DFT results

Ag3Ge5As2P4 [I-42m, no. 121] by HSE06 → calculated least direct gap 0.95 eV
NaBaTaNbO5N [P4mm, no. 99] by r2SCAN+rVV10 → density 6.64 g/cm³, energy above competing phases 58 meV/atom, cohesive energy 6.47 eV/atom
K5Cu3O4 [Cmcm, no. 63] by r2SCAN+U → magnetic moment 0.0 μB/atom
rhombohedral LaNiO3, wavelength: 555, thickness: 200 by PBEsol → yellowness b* 29, chroma C* 29, share of sunlight that a flat surface absorbs 55 %, transmittance of daylight through a film 200 nm thick 0.00 %, width of the hyperbolic range of photon energy 0.00 eV, contrast of the reflectance between polarisations at 555 nm 2 points
ordered Sb2Te0.5Se2.5 [P2_1, no. 4], gap: G0W0, wavelength: 365, period: 100, width: 30, height: 150 by Meep, on r2SCAN+rVV10 with the gap of G₀W₀@r2SCAN → wire-grid extinction ratio at 365 nm 60.6 dB, wire-grid transmittance at 365 nm 58 %
LiCuO2 [C2/m, no. 12], temperature: 300 by Boltzmann equation in PET-MAD, on a structure that the potential relaxed and DFT didn't → mean lattice thermal conductivity at 300 K by the Boltzmann equation in a learned potential 13.55 W/(m K), lattice thermal conductivity in its best direction at 300 K by the Boltzmann equation in a learned potential 30.41 W/(m K), lattice thermal conductivity in its worst direction at 300 K by the Boltzmann equation in a learned potential 4.14 W/(m K), ratio of the best direction's lattice thermal conductivity to the worst's at 300 K by the Boltzmann equation in a learned potential 7.35, mean lattice thermal conductivity with one isotope of each element at 300 K by the Boltzmann equation in a learned potential 13.68 W/(m K), mean width of the phonons, as a share of their frequency, at 300 K by the Boltzmann equation in a learned potential 4.09 %
CoGaTe3 [P-3m1, no. 164], spin-orbit: if heavy by Eliashberg theory (on r2SCAN's linear response, with PBEsol's spin-orbit correction) → coherence length without defects in r2SCAN, with any correction for spin-orbit coupling 2457 nm, product of λ and the phonons' mean square energy in r2SCAN, with any correction for spin-orbit coupling 92 meV²
GaAlSe3 [P-3m1, no. 164] by r2SCAN+rVV10 → density 4.76 g/cm³, cohesive energy 3.79 eV/atom
CsTa3Te3 [P6_3/m, no. 176] by r2SCAN → formation energy -0.5 eV/atom
HgBeTe2 [I-42d, no. 122], start: r²SCAN by GW (G₀W₀@r2SCAN) → calculated band gap 2.1 eV
ErGa3 [Pm-3m, no. 221] by phonons alone in r2SCAN, at 300 K → mean free path of electrons at 300 K in r2SCAN 7.1 nm
ScMnCo4Sn2 [I41/amd] by PBEsol → formation energy -0.3 eV/atom
Sn2P2Se6 [R-3, no. 148], temperature: 600, bands: hse06, carriers: holes, doping: 19 by AMSET without the carriers' screening of phonons (r2SCAN's bands fitted to HSE06's, with spin-orbit coupling) → Seebeck coefficient with 10¹⁹ holes per cm³ at 600 K by AMSET 482 μV/K, peak power factor with holes at 600 K by AMSET 11.9 μW/(cm K²), peak power factor with holes at 600 K by AMSET along the best axis 17.2 μW/(cm K²), ratio of the best axis's peak power factor with holes at 600 K by AMSET to the worst axis's at that doping 12.4, peak figure of merit with holes at 600 K for an assumed lattice 0.57
La3Pd2O6 [I4/mmm, no. 139] by r2SCAN → magnetic moment 0.0 μB/atom
AcZrNbO6 [P312, no. 149] by PBE0 → electronic permittivity 3.90, lowest optical vibration at Γ 77 cm⁻¹, highest vibration at Γ, with the longitudinal shift 736 cm⁻¹
Y2Re3Ru [P6_3/mmc, no. 194] by r2SCAN → formation energy -0.3 eV/atom
FeNiB2 [P2_1/m, no. 11] by r2SCAN → shear modulus 134 GPa, Young's modulus 341 GPa
HfSnO3 [R-3, no. 148], carriers: holes by a model fitted to full electron-phonon transport (PBEsol, on bands fitted to HSE06's) → best power factor with holes, as a mean over directions, by a model fitted to full matrix elements 3.8 μW/(cm K²)
In2Te [P4/nmm, no. 129], (211) face by r2SCAN+rVV10 → surface energy 0.4 J/m2
MgSe2 [Pnnm] by r2SCAN+rVV10 → shear modulus 28 GPa, Young's modulus 72 GPa
Ba2YNbO6 [Fm-3m, no. 225] by r2SCANh → formation energy -3.4 eV/atom
Nd2Sn2O7 [Fd-3m, no. 227] by GW (G₀W₀@r2SCAN) (remark: 4f levels left out) → calculated band gap 5.0 eV [experimental value: band gap = 3.5 eV (pyrochlore)]
Ni2Si3 [P6_3/mmc, no. 194] by r2SCAN → magnetic moment 0.0 μB/atom
BaBi [P-62m, no. 189] by r2SCAN+rVV10 → formation energy -1.1 eV/atom
CsReO4 [Pnma, no. 62] by r2SCAN → shear modulus 7 GPa, Young's modulus 19 GPa
Na5Cd12In12 [I-43m] by r2SCAN → ratio of the second-greatest to the greatest of the three principal plasma energies 1, share of sunlight that a flat surface absorbs 18 %, transmittance of daylight through a film 10 nm thick 16 %, plasmonic quality −ε1/ε2 at 250 nm 3.39, reflectance at 250 nm 81 %, contrast of the reflectance between polarisations at 250 nm 0 points
BaAg4Al [P-6m2, no. 187] by r2SCAN → volume 22 Å³/atom
Sc3GaO [Pm-3m], spin-orbit: if heavy by isotropic Eliashberg theory in r2SCAN → superconducting temperature by isotropic Eliashberg theory 0.3 K
Co2NiSi6 [P-3m1, no. 164] by r2SCAN → density 5.05 g/cm³, energy above competing phases -4 meV/atom, cohesive energy 5.10 eV/atom, states at Fermi level 0.22 per eV per atom
KBaBiHgO6 [F-43m, no. 216] by r2SCAN → spin polarisation of the current, negative for the minority spin 0.00 %, lowest plasma frequency of any direction 3.05 eV, highest plasma frequency of any direction 3.05 eV, resistivity times mean free path 26.1 10⁻¹⁶ Ω m², resistivity times mean free path, along the best axis 26.1 10⁻¹⁶ Ω m², resistivity times mean free path, along the worst axis 26.1 10⁻¹⁶ Ω m²
NbB2 [I4_1/amd, no. 141] by LDA → magnetic moment 0.0 μB/atom
half-Heusler ScPdBi [F-43m] by r2SCAN → magnetic moment 0.0 μB/atom